compound & symmetry & method & direction-averaged hole mass [m0] \\
\hline
monoclinic Br$_2$Te$_2$Th & C2/m, No. 12 & r²SCAN+rVV10, averaged at 300 K & 0.68 \\